Computed values

Q: What does PBE+U give for BaCrO2 (P4/mmm, No. 123) (biaxially strained by -3% in the (001) plane, cell otherwise fixed)?
A: The largest on-site spin moment is 3.342 Bohr magnetons.